Calculations on ScFe2B2 (I4/mmm) with r2SCAN meta-GGA yield a permittivity at 633 nm (ε1) of -1.7 and a permittivity at 633 nm (ε2) of 25.

With r2SCAN meta-GGA, we obtain for BaSrCuGe3 (Fmmm) a states at the Fermi level per eV per atom of its element (Ba 5d) of 0.30, a states at the Fermi level per eV per atom of its element (Sr 4d) of 0.14, a states at the Fermi level per eV per atom of its element (Cu 3d) of 0.028, a states at the Fermi level per eV per atom of its element (Ge 4s) of 0.005 and a states at the Fermi level per eV per atom of its element (Ge 4p) of 0.16.

Calculations on K2NaBO3 (C2) with r2SCAN meta-GGA yield an electrons per atom (filled shells, K 3p) of 5.9, a band centre from the valence band top (filled shells, K 3p) of -12.76 eV, an electrons per atom (filled shells, B 2p) of 1.1, a band centre from the valence band top (filled shells, B 2p) of -3.72 eV, an electrons per atom (filled shells, O 2p) of 5.1 and a band centre from the valence band top (filled shells, O 2p) of -2.11 eV.

With r2SCAN meta-GGA, we obtain for Na4RhPu3S8 (R-3m) a magnetisation of 0.49 T.

With r2SCAN+U, we obtain for Na2UF6 (P-3) a bulk over shear modulus of 1.88, a longitudinal sound speed of 4.31 km/s, a transverse sound speed of 2.40 km/s, a mean sound speed of 2.68 km/s, a Debye temperature of 341 K and a minimum lattice thermal conductivity of 0.93 W/(m K).

With r2SCAN meta-GGA, we obtain for TaCu2Zn (P4mm) a quadrupole coupling size (Zn) of 5.21 MHz and a highest NQR line (Zn) of 1.56 MHz.

Calculations on FrFe2S3 (Cmcm) with r2SCAN+rVV10 yield an electrons per atom (filled shells, Fe 3d) of 6.4, a band centre from the valence band top (filled shells, Fe 3d) of -3.12 eV, an electrons per atom (filled shells, S 3p) of 4.8 and a band centre from the valence band top (filled shells, S 3p) of -2.87 eV.

Calculations on Ba3BiFe2O8 (P-3m1) with r2SCAN+U yield a volume of 16.7 Å³/atom.